Computed values

Task: estimate the SevenNet-0 (machine-learned potential) result for a (1 1 0)-oriented surface of N1 Ni2 Ti6 (C2/m) (11.4 Å film).
Answer: surface formation energy 1.83 J/m²

Q: What does PBEsol give for Ir substituting for Pt in YbPt3 (Pm-3m) (1 in 24)?
A: The unit-cell edge length a is 4.036 Å, the ⟨dNN⟩ (dopant site, 12-fold coordination) is 2.840 Å and the ΔV_atom/V_atom is -0.248 %.

Q: What does r2SCAN+rVV10 give for a (1 0 0)-oriented surface of Cu1 Ni1 O2 (C2/m) (7.2 Å film) (remark: doubtful)?
A: The valence band maximum below the vacuum level is 5.06 eV.

Task: estimate the HSE06 result for Sb-site Bi (Bi_Sb) in As2 Hf4 P1 Sb1 (P-6m2) (1 in 4).
Answer: density of electronic states g(E) within roughly 0.4 eV on either side of the Fermi level 0.226 states/eV per atom